Computed values

Calculations on an In atom (neighbours O at 2.07, 2.09, 2.28, 2.37 and 2.37 Å; nearest metal Zn at 3.14 Å; 2.11 Å from the defect) with the most spin in its sphere at an O vacancy (charge +1; the missing O was bonded to 2 In and 1 Zn; nearest metals In at 2.1 Å, In at 2.1 Å, Zn at 2.7 Å, Zn at 3.6 Å and Zn at 3.7 Å) in low-density a-InGaZnO4 (ρ = 5.53 g/cm³) with DFT-r2SCAN (remark: not checked against measurements; a learned potential made the glass; it may ionize in a larger cell; this method's Ga and In couplings were 30 to 70% too small in two measured radicals; the isotropic part lacks core polarization; this form is never the stable one in HSE06) yield a ¹¹⁵In isotropic hyperfine coupling constant of 2487 MHz, an A_min(¹¹⁵In) (hyperfine principal value of smallest magnitude) of 2438 MHz, a ¹¹⁵In A-tensor principal value (middle by absolute value) of 2441 MHz and a largest-magnitude principal value of the ¹¹⁵In hyperfine tensor of 2582 MHz.

With HSE06 ΔSCF on r2SCAN+rVV10 geometries, we obtain for a C atom (bonded to 2 H, N and C; C-N 1.46 Å, C-C 1.52 Å; one of 3 alike) of intact adsorbed Hf(NEtMe)4 on am-SiO2 with a surface OH concentration of 4.1 per nm² (0.69 nm⁻² coverage) (remark: its lab check passed, but had no case like this; one small patch, and a learned potential made the glass; the surface is metastable, as it has a lower form; at best metastable, as a reacted form is lower) a C 1s BE (vs. E_vac of the adsorbate-free surface, one-point calibration to experiment) of 290.92 eV.